DFT results

With PBE+U, we obtain for KCoMnF6 in Imma a cell volume per atom of 15.9 Å³ per atom.
With DFT (PBE), we obtain for Ga₄P₂AsSb in R3m, No. 160 a ρ of 4.697 g/cm³, a nearest-neighbor distance averaged over all atoms of 2.438 Å, an a-axis length of 4.063 Å, a c-axis length of 39.87 Å and a mean distance d_avg of the 4 nearest atoms from the Ga site of 2.492 Å.
Calculations on Heusler Ni₂MgSn with SevenNet-l3i5 (machine-learned potential) yield a longitudinal wave speed cL in a polycrystal of 4.429 km s⁻¹, a polycrystalline transverse sound velocity of 1.725 km s⁻¹ and a Debye temperature ΘD from the average sound velocity of 238.3 K.
Calculations on TaTiC₂ in P4/mmm, No. 123 with r2SCAN meta-GGA yield a DOS within ~0.2 eV of EF of 0.282 states/eV per atom, a mean carrier speed at the Fermi energy of 7.274 10⁵ m/s, a Hill shear modulus of 224.8 GPa, a Young's modulus (Voigt–Reuss–Hill average) of 541.3 GPa, an elastic constant C11 of 594.8 GPa and an elastic constant C12 of 180.8 GPa.
Calculations on NaLiFe2F6 in Amm2 (+2% uniaxial strain along [001]) with PET-OMat-S (machine-learned potential) (remark: doubtful: it relaxed to a cell whose proportions differ from the given one's by over 8%) yield an energy difference ΔE with respect to the unstrained lattice of 0.983 meV atom⁻¹ and a longitudinal stress in uniaxial tension (+) or compression (−) of 1.349 GPa.
With DFT (PBEsol), we obtain for SnPbSeTe in P2₁/m, No. 11 (+2.4% biaxial strain in the (100) plane) an average in-plane stress (tensile positive) of 1.854 GPa.
With r2SCAN meta-GGA, we obtain for D023 HfAl3 in I4/mmm (+1.5% biaxial strain in the (100) plane) a DOS within ~0.2 eV of EF of 0.268 states/eV per atom, an energy difference ΔE with respect to the unstrained lattice of 5.634 meV atom⁻¹ and an average in-plane stress (tensile positive) of 3.526 GPa.
With r2SCAN meta-GGA, we obtain for Ta₂W₂Se₅Te₃ in P3m1, No. 156 a DOS within ~0.4 eV of EF of 0.367 states/eV per atom.